First-principles data

- InGaZnO4 (amorphous, quench rate = 3 K/ps), Zn atom (bonded to 4 O at 1.93 to 2.00 Å), quenched, defect-free, sample ID 4: r²SCAN with semicore states (remark: such values missed their lab check; a learned potential made the glass) C_Q(⁶⁷Zn) -20.5 MHz
- amorphous SiO2 with 4.1 OH per nm², band of the antisymmetric deformation of CH3 bonded to C (mixed with the scissor of CH2 bonded to C and N; antisymmetric deformation of CH3 bonded to N; 7 modes per cell) at the reacting site before the step O-H* + O-Hf(NEtMe)3* → (O)2Hf(NEtMe)2* + HNEtMe (earlier: Hf(NEtMe)4 binds at O-H and loses NEtMe as HNEtMe), 1.5 nm² cell: r²SCAN+rVV10 (remark: one small patch, and a learned potential made the glass) portion of the band attributable to the stated motion 60 %
- β-silicon nitride, Hf on the Si site (Hf(Si)), charge -1, spin 1/2, about Cs symmetry, nucleus: Si with 4 N at 1.68 to 1.78 Å, 2.9 Å from the atom with the most spin, mean of 2 alike: PBEsol on HSE06 geometries net spin within the atom's Voronoi cell 0.104 electrons
- Zr-doped SrTiO3 perovskite (5 Zr replacing Ti per 8 f.u.), 1 SQS cell, stress = 0: DFT (LDA) (remark: not checked against measurements) formation energy relative to 0.375 perovskite SrTiO3 + 0.625 perovskite SrZrO3 78.1 meV per formula unit
- isolated Co_ad on Ru(0001) with a 1/4 ML C adlayer: r²SCAN+rVV10 (remark: not checked against measurements; the added element's arrangement is assumed) activation energy for adatom hopping along the easiest direction 0.448 eV
- α-alumina (#167), Cr on the Al site (Cr(Al)), charge 0, spin 3/2, about C3 symmetry, nucleus: Al with 6 O at 1.85 to 1.97 Å, 2.8 Å from the atom with the most spin, mean of 3 alike: DD-PBE0 on HSE06 geometries ²⁷Al CQ 1.65 MHz, net spin within the atom's Voronoi cell 0.002 electrons
- Pca21-phase ZrO2 doped with 6.25% Al and 6.25% Ga (cation-site basis) and containing 3.12% compensating O vacancies (O-site basis), zero stress, one Zr28Al2Ga2O62 special quasirandom structure (SQS): r²SCAN+rVV10 (remark: not checked against measurements; the polar phase is strongly distorted) polycrystalline bulk modulus in the Hill approximation 187 GPa, modulus of rigidity (Hill average) 76 GPa
- monoclinic hafnium oxide, N–N complex (N(O)–N(O)), charge -1, spin 1/2, on the O site with 4 Hf at a mean 2.20 Å and the O site with 4 Hf at a mean 2.20 Å, about Ci symmetry, nucleus: O with 3 Hf at 2.04 to 2.15 Å, 2.97 Å from the atom with the most spin, mean of 2 alike: r²SCAN on HSE06 geometries (remark: this charge is never the stable one; in a test radical the isotropic part was over 25% off the all-electron value) ¹⁷O isotropic hyperfine coupling constant -3.18 MHz, anisotropic part b of the ¹⁷O hyperfine interaction (A∥ = a_iso + 2b) -2.43 MHz
- RuO(OH)* on Al-terminated RuAl(100): rev-vdW-DF2 smallest bond length between Ru of the adsorbate and Al of the surface 2.58 Å, shortest bond from adsorbate Ru to surface Ru 2.94 Å, smallest bond length between O of the adsorbate and Al of the surface 1.78 Å, longest Ru-O bond length in the adsorbate 2.13 Å, O–H bond distance in the adsorbate 0.97 Å
- wurtzite-structure AlN with 16.7% of its cation sites occupied by Lu, zero stress, one Al40Lu8N48 special quasirandom structure (SQS): r²SCAN+rVV10 mass per unit volume 4.851 g/cm^3, effective polar phonon frequency (⊥ c) 626 1/cm, effective polar phonon frequency for E ∥ c 544 1/cm
- Si(OH)F2-OSiH3 + NH4⁺/F⁻ (aqueous Si–O cleavage, SiO2 cluster model), 3 extra explicit H2O, [preassociated etchant] = 1 M, associative mechanism: ωB97M-V/SMD//B3LYP-D4 (remark: this method missed its lab check) ΔE(IM3, adduct) relative to separated reactants -47.0 kJ/mol, electronic energy of the product complex relative to the isolated reactants -80.8 kJ/mol
- solid Sn(hmds)(C7H11N2) (C7H11N2 has SMILES CN(C)Cc1ccc[n-]1), molecular crystal in the P21/c structure, primitive cell of 4 formula units: rev-vdW-DF2 (remark: this method missed its lab check on differences between like compounds; this functional's sublimation energies depend on the pseudopotentials) vibrationless sublimation energy Δ_subE at 0 K 123.7 kJ/mol, ΔH_sub(298 K) estimated as ΔE_static − 2RT 118.8 kJ/mol, rigid-molecule static sublimation energy (in-crystal molecular geometry) 130.0 kJ/mol, ΔE_intra (crystal conformation → relaxed gas-phase conformation) -6.3 kJ/mol
- cyclo[CCCH(O)CHCH]* → CHCHCCCHO* on Mo(321): optB88-vdW//rev-vdW-DF2 (remark: the same calculation in rev-vdW-DF2 missed its lab check) activation energy from the adsorbed reactant 0.43 eV
- gas-phase reaction RuO4 + SiF(OH)(OSiH3)2 → RuO3(OSiF(OSiH3)2)(OH), second reactant: a molecular model of a silanol beside a fluoride; surface modeled: silica: ωB97X-D3(BJ) (remark: a species has a lower, rearranged form) ΔS_rxn at 298 K and 1 bar -181.3 J/(mol K), ΔZPVE from reactants to products 7.7 kJ/mol
- aqueous [TaO(C4H5O4)(OH)2(H2O)2], distorted octahedral, singlet, ligand bound by 1 carboxyl O, protonated at carboxyl O; ligand, in any protonation state: succinate: ωB97M-V/SMD//B3LYP-D4 with no outer waters IAO charge on Ta 1.90 e, intrinsic atomic orbital charge on the succinate ligand -0.48 e, mean q_IAO per OH ligand -0.42 e, IAO atomic charge of the oxido ligand -0.78 e, average H2O ligand charge (IAO) 0.11 e, intrinsic atomic orbital (IAO) charge of the most positive hydrogen 0.437 e
- gaseous WPhCl5⁺, doublet, cation of: pentachloro(phenyl)tungsten: ωB97X-D3(BJ) W Hirshfeld charge 0.59 e, Hirshfeld charge on the phenyl ligand 0.43 e, lowest Cl Hirshfeld atomic charge -0.01 e, max. Hirshfeld charge on one Cl atom 0.01 e, Hirshfeld ρs(W) 0.03, Hirshfeld spin population on the phenyl ligand 0.73
- indium gallium oxide (amorphous, 3 In per 1 Ga), In atom (with a share of the trapped electrons; neighbours O at 2.10, 2.24, 2.28, 2.31 and 2.35 Å; nearest metal Ga at 2.83 Å; 1.9 Å from the defect) at an O vacancy (charge 0; the missing O was bonded to 2 In and 2 Ga; nearest metals Ga at 1.8 Å, In at 1.9 Å, Ga at 2.2 Å, In at 2.7 Å and Ga at 3.3 Å): DFT (r2SCAN) (remark: not checked against measurements; a learned potential made the glass; it may ionize in a larger cell; with the core hole its sign may differ) initial-state In 1s core-level shift (CLS) from the mean In binding energy in the defect-free film 0.14 eV, initial-state In 1s core-level shift (CLS) from the same atom's binding energy in the pristine structure 0.28 eV
- CH3CH2CHC adsorbed on Co(0001): optB88-vdW//rev-vdW-DF2 (remark: the same calculation in rev-vdW-DF2 missed its lab check) ΔEf [CH4(g)/H2(g) reference] 2.97 eV
- RuCp2 adsorbed on TiN(111), with a full layer of NH in the places of the next N, not dissociated, surface concentration 1.08E14 cm-2: r²SCAN+rVV10 (remark: not checked against measurements; an idealized termination) E_slab+ads − E_slab − E_ads,free -0.63 eV
- wurtzite AlN (P63mc), Mg on Al's site next to a vacancy of Al, in the lowest form on its migration path: hybrid DFT (HSE06) (remark: the pair may not be bound; a rival form or path lies close; not checked against measurements) defect relaxation volume in charge state -4 at EF = E_VBM 13.8 Å^3, ΔV_rel (q = -4, EF = EC) -14.2 Å^3
- carbon (#227), substitutional N atom (N(C)), lowest-energy configuration for each charge state: DFT (r2SCAN) Ω_rel at q = 0 1.6 Å^3, dE_f/dε for biaxial strain in the (001) plane, tension positive, q = 0 -79 meV/%, strain derivative of the defect formation energy for uniaxial stress along [110] (tensile strain positive), charge state 0, minimum over defect orientations -119 meV/%, maximum ∂E_form/∂ε over orientations, uniaxial tension along [110] with lateral relaxation, charge state 0 41 meV/%
- In-doped anatase TiO2 with 2 In substituting for Ti and 1 oxygen vacancy per 12 formula units, most stable configuration found, fully relaxed cell, P1 symmetry: r²SCAN+rVV10 (remark: not checked against measurements) fraction of O character at the top of the valence band 0.96, fraction of Ti character at the bottom of the conduction band 0.93, fraction of O character at the bottom of the conduction band 0.07
- polar Pca2₁ HfO2 containing Yb on 18.8% of cation sites together with compensating O-site vacancies on 4.69% of O sites, zero stress, one Hf26Yb6O61 special quasirandom structure (SQS): DFT (PBEsol) (remark: the polar phase is strongly distorted; a more distorted form of the stress-free polar phase is lower) mean static k value at fixed strain 25.2, static dielectric tensor component ε11 at fixed strain, with 1 along the long axis a 21.3, ε22^S (static) 25.6, static dielectric tensor component ε33 at fixed strain, with 3 along the polar axis c 28.7
- rhombohedral BaTiO3 (R3m), In on Ba's site: DD-RSH-CAM (remark: a charge may not be stable; this method missed its lab check) trap level Et − Ev (+1/0) 3.37 eV, trap depth Ec − Et (+1/0) 1.94 eV, trap level Et − Ev (0/−1) 3.51 eV, trap depth Ec − Et (0/−1) 1.79 eV
- HO2⁻ binding to [La(H2O)9]³⁺ in water to give [La(HO2)(H2O)7]²⁺ with release of 2 H2O, ligand, in any protonation state: peroxide: PBE0-D3(BJ)/SMD//B3LYP-D4 with no outer waters (remark: the same calculation in ωB97M-V/SMD missed its lab check; the method's mean absolute error on like measurements is 8.8 log units) log10 of the association constant at 25 °C 11.3
- the gas-phase dissociative electron attachment e⁻ + Hf(CH2tBu)Cl3 → HfCl3⁻ + CH2tBu: B2GP-PLYP-D3(BJ)//ωB97X-D3(BJ) (remark: not checked against measurements) thermochemical threshold Eth(0 K) 1.98 eV
- bare W(110) vs. amorphous Si3N4, NH2 and NH densities 4.3 and 4.3 nm⁻², initial uptake of tetrakis(dimethylamido)hafnium after the inhibitor 3-hexyne (100 Pa; a full layer wherever it stays), gas-phase precursor at a pressure of 10 Pa: transition-state theory on r²SCAN+rVV10 (no better than guessing on published processes) (remark: this method missed its lab check on sticking probabilities; first steps on ideal surfaces, not a film's selectivity; one patch of a glass that a learned potential made; the slab has a lower form; this approach missed its lab check on selectivity; uptake on W(110) is rough) log10[uptake rate on W(110) / uptake rate on Si3N4] at 150 °C -21.3, log10[uptake rate on W(110) / uptake rate on Si3N4] at 250 °C -17.6, log10[uptake rate on W(110) / uptake rate on Si3N4] at 350 °C -14.9
- thermal ALD of Al3Ti on Al-terminated Al3Ti(110) from Ti(N(CH3)2)4, then AlCl3, then H2, doses: 10 Pa for 2 s then 100 Pa for 10 s then 100 Pa for 10 s, with 5 s purges: a mean-field microkinetic model on optB88-vdW//rev-vdW-DF2 (worse than guessing on published processes) (remark: this model missed its lab check; the model has no sink for the precursor's carbon, so any that stays limits growth; saturation is unsure, as dense layers rebuild the surface; no growth of Al3Ti, with solid TiC favoured; that may be false, as this functional puts deposition too far uphill; not yet steady) net Al loading per cycle at T = 200 °C -0.021 atoms/nm², net Ti loading per cycle at T = 200 °C -0.0070 atoms/nm²
- gas-phase dissociative electron attachment e⁻ + NtBu → tBu⁻ + N, parent molecule: tert-butylnitrene: r²SCAN-D4//ωB97X-D3(BJ) (remark: not checked against measurements) thermochemical threshold Eth(0 K) 3.18 eV
- the reaction SiCl2N(CH3)2* → SiClN(CH3)2* + Cl* on Ni/Si-terminated NiSi(111): harmonic transition-state theory on RPBE//rev-vdW-DF2 (remark: the surface itself rearranges) log10 of the site-normalized backward rate constant in s⁻¹ at unit coverages, 300 °C -0.6
- the gas-phase abstraction Si(CH3)3(N(CH3)2) + OH → Si(CH2)(CH3)2(N(CH3)2) + H2O: transition-state theory with Eckart tunneling on PW6B95-D3(BJ)//ωB97X-D3(BJ) log₁₀ of the rate coefficient in cm³ molecule⁻¹ s⁻¹ at 100 °C in the high-pressure limit -12.1, log₁₀ of the rate coefficient in cm³ molecule⁻¹ s⁻¹ at 200 °C in the high-pressure limit -12.4, log₁₀ of the rate coefficient in cm³ molecule⁻¹ s⁻¹ at 300 °C in the high-pressure limit -12.5, log₁₀ of the rate coefficient in cm³ molecule⁻¹ s⁻¹ at 400 °C in the high-pressure limit -12.6
- CHOH(a) → HCO(a) + H(a) on the Si-terminated (110) face of Mo3Si: harmonic transition-state theory on r²SCAN+rVV10//rev-vdW-DF2 (remark: the same calculation in rev-vdW-DF2 missed its lab check on barriers) log₁₀ of the forward rate constant kf (s⁻¹) at 200 °C 7.2, log₁₀ of the forward rate constant kf (s⁻¹) at 300 °C 8.3, log₁₀ of the forward rate constant kf (s⁻¹) at 400 °C 9.0, log10 of the site-normalized backward rate constant in s⁻¹ at unit coverages, 300 °C 7.4